Crystal	Symmetry	System	Method	Remark	Result
BaPdSi	P213	r2SCAN structure	r2SCAN + Boltzmann transport with a constant mean free path	not checked against measurements	transverse orbital magnetoresistance Δρ/ρ (averaged over three axes, with field times mean free path at 100 T nm) 0.93 %; transverse orbital magnetoresistance Δρ/ρ (averaged over three axes, with field times mean free path at 1000 T nm) 49 %; longitudinal orbital magnetoresistance Δρ/ρ (averaged over three axes, with field times mean free path at 100 T nm) 0.42 %; longitudinal orbital magnetoresistance Δρ/ρ (averaged over three axes, with field times mean free path at 1000 T nm) 15 %
TiO2 with a rutile-type crystal structure	-	(101) film strained 25% of the way to the lattice of MoO2, space group P21/c, the ideal rutile cell's axes, single domain at 0 K and fixed strain	DFT (LDA)	the same calculation in r2SCAN+rVV10 missed its lab check; undoped rutile TiO2 comes out much too soft	permittivity between fields of ±1 MV/cm (normal to the film) 275; polarization induced by 1 MV/cm (normal to the film) 24.29 μC/cm²; energy density stored at 1 MV/cm (normal to the film) 10.27 J/cm³
alpha-quartz SiO2	P3221	Sn on Si's site next to interstitial O, charge +1, spin 1/2, about C1 symmetry, nucleus: Si with 4 O at 1.60 to 1.62 Å, 4.33 Å from the atom with the most spin	DFT-HSE06	the isotropic part lacks core polarization	isotropic ²⁹Si hyperfine coupling a 0.76 MHz; axial ²⁹Si hyperfine coupling b (A∥ = a + 2b) -0.18 MHz
amorphous Al2O3 with 7.2 OH/nm²	-	reaction O-H* + MoF6 → O-MoF5* + HF at a full inhibitor layer of acetic acid (bound by AcOH + OH* → C2H3O2* + H2O; 5.4 per nm²), A = 1.11 nm², P = 10 Pa	transition-state theory on optB88-vdW//r2SCAN+rVV10	not checked against measurements; from a constrained structure, not a true saddle; its electronic state is in doubt; one patch of a glass that a learned potential made; the constraint may raise the top; the reference layer relaxed to a lower form; the slab has a lower form; the true top may be higher; with estimated vibrations	log10 of the net rate per site in s⁻¹, ignoring competing reactions (250 °C) -23.9; log10 of the net rate per site in s⁻¹, ignoring competing reactions (400 °C) -18.8; log10 of the net rate per site in s⁻¹, ignoring competing reactions (550 °C) -15.6
clean (0001) surface of ruthenium	-	reaction C4H10O3P* + H2O → BuPO3H2 + OH* at a full inhibitor layer of butylphosphonic acid (bound by BuPO3H2 → PC4H10O3* + ½ H2; 5.7 per nm²), in-plane cell area 1.57 nm²	r2SCAN+rVV10	this method missed its lab check on layers' densities and losses; a higher saddle may lie on the way; a lower path may exist	transition-state energy (relative to the separated reactants) 1.11 eV
β-gallium sesquioxide	-	C(Ga), Ga_tet site, net charge +1, C off-site in the optimized geometry, defect conc. 1E20/cm³, excluding free-carrier scattering	PBEsol (partly with r2SCAN force constants) + T-matrix and Boltzmann transport	the same calculation in r2SCAN missed its lab check on dopants that give free carriers; the defect's scattering is probably a little low	mean phonon-defect scattering rate from the force-constant change alone (1.5 THz) 3.7 ns⁻¹; mean phonon-defect scattering rate from the force-constant change alone (2 THz) 12 ns⁻¹; mean phonon-defect scattering rate from the force-constant change alone (3 THz) 79 ns⁻¹; mean phonon-defect scattering rate from the force-constant change alone (4 THz) 93 ns⁻¹; mean phonon-defect scattering rate from the force-constant change alone (6 THz) 140 ns⁻¹
single Mn atom on freestanding 1H-WS2 monolayer with one S vacancy in the top S layer	-	-	r2SCAN+rVV10	this method missed its lab check	binding energy (at its deepest site, against the free atom, positive if bound) 3.22 eV; energy relative to the free atom (at the transition state for passing through) 2.25 eV; energy relative to bulk Mn (at its deepest site) 0.23 eV; energy relative to bulk Mn (at the transition state for passing through) 5.71 eV; energy relative to an adatom on the pristine sheet (at its deepest site) -2.59 eV; energy relative to an adatom on the pristine sheet (at the transition state for passing through) 2.88 eV
glassy AlF3	-	reaction Al* + 3 F* + 3 Hhfac(g) → Al vacancy + Al(hfac)3(g) + 3 HF(g) at a top Al atom (originally bonded to 5 F), 1.39 nm² slab cell	RPBE//r2SCAN+rVV10	r2SCAN+rVV10 missed its lab check on which materials etch; one site of one small amorphous model	overall reaction energy per atom removed 1.97 eV